When the AgCl3Mg (10-10) surface [#162] (22.7 Å slab) is calculated with HSEsol, the CBM depth below vacuum is 3.9 eV.

We ran SG4 on the 2H-AgAlO2 (10-10) surface (12.5 Å slab) and found that its CBM depth below vacuum is 3.9 eV.

When a Vac_Mo^× center (next to 5 S and 1 Te) in a sheet of Mo3S5Te (27-atom host supercell) is calculated with MS0 (remark: doubtful), the CBM depth below vacuum is 4.9 eV.

When the CdS (001) surface [#136] (10.4 Å slab) is calculated with DFT-PBEsol, the CBM depth below vacuum is 4.3 eV. As measured, CdS (P63mc) has an electron affinity of 4.5 eV (approximate value).

When a two-dimensional (2D) nanosheet of ordered HfS1.5Se0.5 [#6] (1 layer thick) is calculated with DFT (LDA), the CBM depth below vacuum is 5.3 eV.

We ran hybrid DFT (HSE06) on the Ag3Cl4Li (100) surface [#121] (11.6 Å slab) and found that its CBM depth below vacuum is 4.7 eV.

When a two-dimensional (2D) nanosheet of 4H-I2Pb (1 layer thick) is calculated with r2SCAN+rVV10, the CBM depth below vacuum is 3.7 eV.

When the (010) surface of Li3AlGa2O6 [Cm] (4.6 Å film) is calculated with r2SCAN+D3(BJ), the CBM depth below vacuum is 3.6 eV.